Simulation summary

## wurtzite GaN in P63mc, (10-10) surface, 8.4 Å film
DFT (PBE) results
valence band maximum below the vacuum level: 5.64 eV
experimental value: GaN (P63mc): ionisation energy 7.5 eV (p-type; sum of electron affinity and band gap)

## AgGaSbCl in R3m, (11-20) surface, 6.5 Å film
DFT-LDA results
valence band maximum below the vacuum level: 5.37 eV